Calculated properties

At the r²SCAN level, ZrAg4S4 (I-42m) shows a minimum Zr–S interatomic distance of 2.43 Å and a minimum Ag–S interatomic distance of 2.55 Å.